Calculated properties

yttrium nickel sulfide Y2Ni2S [R-3m, #166] by GGA-PBEsol -> energy of formation -1.1 eV/atom
lutetium indium oxide Lu3InO6 [Ia-3, #206] by r²SCAN -> energy of formation -3.3 eV/atom
Cr2N (dichromium nitride) [Pbcn, #60] by r²SCAN -> energy of formation -0.4 eV/atom; vs expt.: Cr2N (P-31m): formation enthalpy = -125.52 kJ/mol (single crystal, 298.15 K, adopted from combustion calorimetry and nitrogen equilibrium pressures)
ordered CsGe0.5Si0.5 [C2/c, #15] by r2SCAN+rVV10 -> energy of formation -0.3 eV/atom